reaction Mo(N(CH3)2)4* → Mo(N(CH3)2)3* + N(CH3)2* on Mo(110) precovered with 11.4 O per nm², 1.75 nm² cell / harmonic transition-state theory on optB88-vdW//rev-vdW-DF2 (remark: the same calculation in rev-vdW-DF2 missed its lab check on clean surfaces' barriers; includes a transfer of charge that depends on the cell, and is probably overstated; an adsorbed state may be short-lived; it may split as it lands; the layer has a lower arrangement that the search missed; the saddle has no imaginary mode on a rigid slab; the layer rearranges into a higher form than its reference, and a lower one may exist; getting through the layer probably has a higher barrier; may be too fast, as any rise to the separated fragments isn't counted) / log10 of the rate constant of the forward reaction in s⁻¹ at 200 °C 3.3 / log10 of the rate constant of the forward reaction in s⁻¹ at 300 °C 4.0 / log10 of the rate constant of the forward reaction in s⁻¹ at 400 °C 4.5